Calculated properties

| Crystal | Space group | Theory | Remark | ΔE_f [eV atom⁻¹] |
|---|---|---|---|---|
| Cd4SSeTe2 | C2/m | SevenNet-0 (machine-learned potential) | - | -0.4 |
| cubic Hf3P4 | I-43d, cubic | DFT-PBEsol | - | -1.1 |
| rhombohedral Sn2In3Pd3 | R3m, rhombohedral | DFT-PBE | - | -0.2 |
| Ba2InGaO4F2 | I4/mmm | DFT (LDA) | - | -2.8 |
| trigonal Hg6SSe2Te3 | P3m1, trigonal | LAK | - | 0.0 |
| trigonal CdGeNAs | P3m1, trigonal | PET-OMat-S (machine-learned potential) | - | 0.1 |
| rhombohedral GaScO3 | R3c, rhombohedral | RPBE | doubtful: it includes the strain energy of another functional's geometry | -2.5 |
| Co3PdNi2 | P3m1 | DFT-PBEsol | - | 0.1 |